## clean Mo(110) surface, surface Mo atom (bonded to 10 Mo, and to C of the adsorbate; 0.1 Å above the adsorbate-free surface's top heavy atom; one of 2 alike) beside intact adsorbed C2H4, at a coverage of 0.89/nm²
r2SCAN+rVV10 results
remark: at best metastable, as a reacted form is lower
minimum Mo–Mo bond length: 2.65 angstrom
longest Mo–Mo bond length: 3.18 angstrom
molybdenum–carbon bond distance to the adsorbate: 2.47 angstrom